Simulation summary

At the r2SCAN level, CuTi3 (#223) shows an isotropic Poisson ratio (VRH) of 0.317, a v_L (polycrystal) of 6.028 km s⁻¹, a S-wave velocity of the polycrystalline material of 3.124 km s⁻¹ and a θ_D from elastic constants of 418.2 K.

According to PBEsol, RaRbF6 (#200) has an isotropic Poisson ratio (VRH) of 0.310, a v_L (polycrystal) of 3.011 km s⁻¹, a S-wave velocity of the polycrystalline material of 1.580 km s⁻¹ and a θ_D from elastic constants of 203.4 K.